{"compound": "a-In-Zn-O (cation ratio In:Zn = 1:3)", "system": "H atom (of a hydroxyl; nearest O at 1.026 and 1.51 Å; its O has Zn at 1.98 Å (which has 4 O), Zn at 2.09 Å (4 O), Zn at 2.13 Å (5 O)) at interstitial H (charge +1; as a hydroxyl; nearest metals Zn at 2.3 Å, Zn at 2.3 Å, Zn at 2.5 Å, Zn at 2.5 Å and In at 2.6 Å)", "method": "LAK on r²SCAN geometries", "remark": "such values missed their lab check, which had only other elements; a learned potential made the glass", "²H quadrupolar coupling constant (C_Q) [MHz]": 0.130, "quadrupolar asymmetry parameter ηQ": 0.09}
{"compound": "Σ5 (310)[001] symmetric tilt grain boundary in C11b WSi2", "method": "r2SCAN meta-GGA", "shortest Si–Si interatomic distance [Å]": 2.45, "closest Si-W approach [Å]": 2.49, "shortest W–W interatomic distance [Å]": 3.09}
{"compound": "Si3N4 capped with SiO2", "system": "N atom (bonded to 3 Si at 1.67 to 1.78 Å; 2.8 Å from the defect's centre; 6.5 Å into the amorphous Si3N4 from the interface) at an N vacancy (charge +1; 4.6 Å into the amorphous Si3N4 from the interface) in a stack", "method": "PBEsol ΔSCF on HSE06 geometries", "remark": "atoms' shifts narrowly missed their lab check; one small model of the interface", "ΔBE(N 1s) vs. the interior mean of defect-free amorphous Si3N4 [eV]": -0.72, "initial-state (IS) core-level shift ΔEIS of N 1s, with the mean binding energy inside the defect-free amorphous Si3N4 taken as zero [eV]": -0.77, "final-state shift ΔEFS(N 1s) vs. the mean line inside a-Si3N4 without the defect [eV]": 0.05}
{"compound": "monoclinic ZrO2", "space_group": "P21/c", "system": "interstitial N, charge +3, atom: Zr with 7 O at 2.00 to 2.34 Å and 1 N at 2.70 Å, 2.7 Å from the defect", "method": "r2SCAN meta-GGA", "QTAIM atomic charge of Zr in the ground state [e]": 2.60, "change in Zr Bader charge relative to the perfect crystal [e]": -0.06}
{"compound": "amorphous In-Ga-Zn oxide (In:Ga:Zn = 4:2:3)", "system": "O atom (bonded to 1 In, 1 Ga and 1 Zn at 1.81 to 2.10 Å), defect-free, quenched sample 1", "method": "r²SCAN with semicore states", "remark": "such values missed their lab check; a learned potential made the glass", "¹⁷O QCC (C_Q) [MHz]": 6.65}
{"compound": "gas-phase dissociative ionization e⁻ + RhMeCl → RhMe⁺ + Cl + 2 e⁻", "method": "ωB97M-V//ωB97X-D3(BJ)", "remark": "not checked against measurements", "thermochemical threshold Eth(0 K) [eV]": 11.02}
{"compound": "hydroxylated (-111) face of monoclinic-phase HfO2 bearing 2.3 terminal and 2.3 bridging OH groups per square nanometer", "system": "C atom (in C3H9Si; bonded to 3 H and Si; one of 3 alike) of reacted SiMe3(OMe) (split into C3H9Si (on O) and CH3O (on Hf)), coverage 0.76 × 10¹⁴ cm⁻²", "method": "r²SCAN ΔSCF on r²SCAN+rVV10 geometries", "remark": "not checked against measurements; other products may be lower", "core-level C 1s binding-energy shift (relative to C bonded to 3 H and Si in gaseous SiMe3(OMe)) [eV]": -0.46, "initial-state part of the C 1s shift (relative to C bonded to 3 H and Si in gaseous SiMe3(OMe)) [eV]": 0.61, "final-state (screening) part of the C 1s shift (relative to C bonded to 3 H and Si in gaseous SiMe3(OMe)) [eV]": -1.07}
{"compound": "alpha-Al2O3", "space_group": "R-3c", "system": "interstitial Pd, in the lowest form on its migration path", "method": "HSE06 hybrid DFT", "remark": "not checked against measurements", "Ω_rel at q = 0 [Å³]": 18.4}
{"compound": "diamond cubic Si", "system": "N_i-Ge_Si, charge 0, spin 1/2, about Cs symmetry, nucleus: Si with 4 Si at 2.37 to 2.46 Å, 3.31 Å from the atom with the most spin", "method": "PBEsol on HSE06 geometries", "remark": "the isotropic part lacks core polarization", "A_iso(²⁹Si) [MHz]": -71.7, "axial component b of the ²⁹Si hyperfine tensor (A∥ = a + 2b) [MHz]": 1.74}
{"compound": "gas-phase fragmentation of GeH2(SiH3)⁺ to H⁺ and neutral GeH(SiH3)", "method": "ωB97M-V//ωB97X-D3(BJ)", "remark": "not checked against measurements", "dissociation energy at 0 K [eV]": 8.53}
{"compound": "W/Al(111) (single adatom)", "method": "r²SCAN+rVV10", "remark": "this method missed its lab check on barriers; the search for paths was incomplete; a lower route may have been missed; functionals disagree on its spin", "exchange diffusion barrier with a surface atom [eV]": 0.225}
{"compound": "bare (110) face of molybdenum", "system": "reaction Mo(PhEt)2 → C16H19Mo* + H* (by C-H scission; Mo(PhEt)2 = bis(ethylbenzene)molybdenum) at a full inhibitor layer of bis(dimethylamino)dimethylsilane (bound by SiMe2(NMe2)2 → SiC6H17N2* + ½ H2; 2.0 per nm²), 1.54 nm² supercell, gas pressure 10 Pa", "method": "transition-state theory on optB88-vdW//r²SCAN+rVV10", "remark": "not checked against measurements; a structure isn't fully relaxed; the inhibitors move aside, over an unknown barrier; with estimated vibrations", "log10 of the reactive uptake coefficient at 250 °C": -8.6}